DFT results

compound & symmetry & case & theory & remark & result \\
\hline
cubic Pt (platinum) & Fm3̄m, No. 225 & P_Pt at the ISF on the (111) plane & r²SCAN & not checked against measurements; a lower structure may be missing & segregation energy at the site closest to the fault plane (negative = bound) -0.205 eV \\
t-phase (P42/nmc) ZrO₂(100) capacitor with shorted top and bottom Pt(110) electrodes & - & film of 8 cation layers held to the polar phase's cell, pseudocubic indexing, 4-fold axis in-plane and aligned with the polar phase's long axis, face-centred cubic Pt in-plane strained to the film, abrupt, single domain & RPBE on r2SCAN+rVV10 geometries & the same calculation in HSE06 missed its lab check; the electrode is strained by up to 5.3%; an electrode reconstructed & conduction band offset from the electrode Fermi level, mean of both interfaces 1.69 eV; hole injection barrier averaged over the top and bottom electrodes 2.41 eV \\
reaction IrCl* → Ir* + Cl* on Al/Ir-terminated IrAl(110) precovered with 3.9 I per nm² & - & 1.02 nm² surface supercell & r2SCAN+rVV10//rev-vdW-DF2 & this method puts whole depositions too far uphill & surface reaction energy ΔE, each adsorbate in its own cell 0.37 eV \\
hydroxylated m-HfO₂(001) at a bridging OH coverage of 7.6 nm⁻² & - & Cl atom (in AlCl2; bonded to Al, and to Hf of the surface; accepting an H bond from O) of the adsorbed product of the step O-H* + AlCl3 → O-AlCl2* + HCl, 0.95 nm⁻² coverage & r2SCAN ΔSCF on r2SCAN+rVV10 geometries & its lab check passed, but had no case like this; the product may have lower forms & EB(Cl 2p3/2) (adsorbate-free surface E_vac = 0, calibrated to one experimental line) 203.78 eV \\
non-crystalline In₂O₃ & - & nearest metal to an H on metal at an O vacancy holding two H (charge +2) & HSE06 ΔSCF on r2SCAN geometries & not checked against measurements; a learned potential made the glass; without the cell's charged background, about 0.2 eV higher per unit of positive charge & In 3d XPS binding-energy shift from the element's average in the defect-free film (mean over 7 In-occupied sites) 0.37 eV; lowest In 3d binding energy shift among 7 In sites with respect to the In average in the defect-free film 0.06 eV; In 3d core-level shift (CLS) from the mean In 3d BE of the defect-free film, maximum across the 7 sites that are In 0.71 eV \\
Cu (copper) & Fm3̄m, No. 225 & ordered alloy formed by replacing 1 out of every 16 Cu atoms with Li, neutral Cu₁₅Li cell of space group Im-3m, uniaxial tension along [110], other stress components relaxed & RPBE & not checked against measurements; earlier instabilities weren't tested & ideal tensile strength (first maximum of the true stress) 4.15 GPa; engineering strain corresponding to the ideal tensile strength 7.5 %; Δσ_ideal/σ_ideal(pure host) -6.3 % \\
a shorted capacitor of polar (Pca21) ZrO2 (001) between N-ended TiN(111) electrodes & - & 8 cation planes thick, rock-salt TiN strained to fit the film, abrupt single-domain model, polarization counted from cubic fluorite, planes counted from the interface that the polarization points away from & r2SCAN+rVV10 & not checked against measurements; an electrode reconstructed & average Bader charge of the cations in cation plane 1 2.64 e; average Bader charge of the cations in cation plane 2 2.68 e; average Bader charge of the cations in cation plane 3 2.68 e; average Bader charge of the cations in cation plane 4 2.68 e; average Bader charge of the cations in cation plane 5 2.68 e; average Bader charge of the cations in cation plane 6 2.68 e \\
monoclinic HfO₂ (P21/c) alloyed with Si and Ce at 6.25% and 6.25% of the metal sites, respectively & - & zero stress, one Hf₂₈Si₂Ce₂O₆₄ special quasirandom structure (SQS) & HSE06 on r2SCAN+rVV10 geometries & not checked against measurements & offset of the highest occupied level from that of the polar Pca2_1 phase, aligned at the anions -0.02 eV; conduction-band offset relative to the polar Pca21 phase (anion-aligned) -0.15 eV \\
bare Ru(0001) & - & band of the bend of CH bonded to two C and Ru (mixed with the C-C stretch of CH bonded to two C and Ru; the 2nd highest in wavenumber of 7 such; 2 modes per cell) at the reacting site after the step RuCp2 → Ru(C5H5)* + C5H5*, 1.0 nm² cell & r2SCAN+rVV10 & the product may have lower forms & weight of the assigned motion in the band 51 % \\
alpha-quartz SiO2 & P3221 & Ga on Si's site next to Sn on Si's site, in its lowest form at each charge & DD-r2SCAN & the pair may not be bound; not checked against measurements & ΔV_rel (q = -1, EF = EV) 24.0 Å^3; relaxation volume at charge -1, Fermi level at the bottom of the conduction band 3.3 Å^3; sensitivity of the defect formation energy to biaxial tensile strain in the (001) plane, charge state -1, electron chemical potential at the VBM -113 meV/%; dE_f/dε for uniaxial stress ∥ [100] (ε > 0 in tension, q = -1, EF = E_VBM, min. over orientations) -79 meV/%; strain coefficient of the formation energy (tension positive) for uniaxial loading along [100] with free lateral relaxation, most positive over orientations, charge -1, Fermi level at EV -18 meV/% \\
amorphous InGaZnO_x (In/Ga/Zn molar ratio 3/2/1) & - & O atom (of a hydroxyl; neighbours Zn at 1.97 Å (which has 5 O), Zn at 2.16 Å (4 O), In at 2.22 Å (6 O); H at 0.984 Å; 0.98 Å from the defect) at interstitial H (charge +1; as a hydroxyl; nearest metals Zn at 2.4 Å, In at 2.5 Å, Zn at 2.5 Å, Ga at 2.6 Å and Zn at 2.7 Å) & r2SCAN with a full core hole & such values missed their lab check; a learned potential made the glass & O K-edge absorption onset shift relative to the same atom without the defect 2.11 eV; E_centroid(with defect) − E_centroid(without defect) for the same atom's O K-edge absorption 0.90 eV \\
hexagonal VSi₂ (vanadium disilicide) & P6₂22, No. 180 & Cᵢ center, C incorporated from CH₄ with loss of H₂, at its preferred site coordinated to 4 Si and 4 V & r2SCAN+rVV10 on rescaled r2SCAN geometries & not checked against measurements & solution energy without ZPE correction 3.97 eV; heat of solution with the ZPE correction calculated in r2SCAN 3.40 eV \\
an extra Ni atom in amorphous SiOₓ with x = 1.75 & - & charge -1, mean over cells' lowest sites & r²SCAN & the glass is a bond-switching model & total spin magnetic moment 1 Bohr magnetons \\
monoclinic ZrO2 & P21/c & La on Zr's site, net spin 3 μB at charge +2 and 2 μB at charge +1 & HISS & the same atoms are lower as another defect; the host also self-traps holes; such values missed their lab check & vertical photoionisation energy for hole release from charge state +2 2.33 eV \\
TiN(111), with a full layer of O in the places of the next N, and H on one O in three & - & reaction O-H* + WF6 → O-WF5* + HF (first ligand exchange), 0.93 nm² cell & r2SCAN+rVV10 & this method missed its lab check on barriers & Ea (relative to the adsorbed state) 0.63 eV; apparent barrier referenced to separated reactants -0.34 eV; reverse reaction barrier relative to the adsorbed product state 0.33 eV; overall energy barrier including desorption (largest rise from any state to a later one) 0.79 eV \\
gaseous GeH2(hmds) & - & name: (bis(trimethylsilyl)amido)dihydridogermanium & ωB97M-V//ωB97X-D3(BJ) & not checked against measurements & adiabatic ionization potential 6.23 eV \\